DFT results

BaLaInO4 (P21/c); r²SCAN; energy of formation -2.82 eV per atom
cubic MgNiRuGe (#216); HSE; calculated band gap 0.00 eV
monoclinic LiScGe2O6 (#14); HSE; calculated band gap 5.70 eV
KVP2S7 (C2); r²SCAN; band centre from the valence band top (filled shells, S 3p) -3.02 eV
monoclinic LaWO4Br (#12); HSE; calculated band gap 3.75 eV
orthorhombic Sc6Zn5In (#71); r²SCAN; net moment 0.00 μB per atom
orthorhombic Fr2CdS2 (#72); r2SCAN+rVV10; volume 35.7 Å³ per atom
rhombohedral K4Rh3IrS8 (#166); r2SCAN+SOC; valence spin splitting 0.00 meV; valence spin splitting coefficient α 0.00 eV Å; conduction spin splitting 0.00 meV; conduction spin splitting coefficient α 0.00 eV Å
rhombohedral Rb4Y3HfS8 (#166); r2SCAN+rVV10; volume 25.9 Å³ per atom
triclinic Fe15O16 (#1); HSE; sizes of the largest moments within atomic spheres (Fe) 3.98 μB; sizes of the largest moments within atomic spheres (O) 0.12 μB
ZnPdTeO6 (P-31c); r²SCAN; gap slope with pressure 7.5 meV/GPa; calculated gap slope with log volume -1.04 eV; calculated least direct gap slope with log volume -1.09 eV; hydrostatic bulk modulus 138 GPa
tetragonal Sn3As2P (#139); r²SCAN; permittivity at 633 nm (ε1) -5.3; permittivity at 633 nm (ε2) 55
cubic Cs2LiIr(CN)6 (#225); r²SCAN; electrons per atom (filled shells, N 2p) 3.6; band centre from the valence band top (filled shells, N 2p) -2.10 eV
monoclinic BaAsS3 (#14); r2SCAN+rVV10 shifted to the HSE06 gap; refractive index at long wavelengths 2.30; electronic permittivity 5.30; refractive index at 589 nm 2.43; birefringence at long wavelengths 0.075; birefringence at 589 nm 0.064; Abbe number 12
trigonal Rb3MgHg2F9 (#164); r²SCAN; energy of formation -2.63 eV per atom
Na3MnCl6 (P21/c); HSE; calculated band gap 1.88 eV
tetragonal SrMgAgGe2 (#119); r²SCAN; permittivity at 633 nm (ε1) 2.3; permittivity at 633 nm (ε2) 16
BaGdCuFeO5 (P4mm); r2SCAN+U; mean electron mass 0.99 electron masses
rhombohedral NaAc2WO6 (#148); r2SCAN+U shifted to the HSE06 gap; calculated onset above band gap 0.18 eV; onset of direct absorption at 10 per μm 4.49 eV; direct absorption at 589 nm 4.9 per μm; efficiency of an ideal solar cell 0.5 μm thick by direct absorption 9.9 %
tetragonal PrMnGe (#129); r²SCAN (remark: 4f levels left out); calculated band gap 0.00 eV
h-HoMnO3; r2SCAN+U; mean spins with what they induce (Mn) 4 μB
CsLa2CuSe4 (Cmcm); r2SCAN+rVV10; mean Bader basin volume (Cs) 35.9 Å³; mean Bader basin volume (La) 22.2 Å³; mean Bader basin volume (Cu) 15.5 Å³; mean Bader basin volume (Se) 35.9 Å³
tetragonal VCrPd14 (#123); r²SCAN; states at the Fermi level 1.23 per eV per atom
monoclinic KCaFeBr5 (#15); r2SCAN+U+rVV10; calculated least direct gap 2.97 eV